DFT results

Q: What does DFT-r2SCAN give for tetragonal intermetallic RhPtGa2 (P4/mmm)?
A: The average Bader charge of Rh is -0.50 e, the average Bader charge of Pt is -0.95 e and the average Bader charge of Ga is 0.73 e.

Task: estimate the DFT-r2SCAN result for TaNiGe (Pnma).
Answer: average Bader charge of Ta 1.19 e, average Bader charge of Ni -0.47 e and average Bader charge of Ge -0.72 e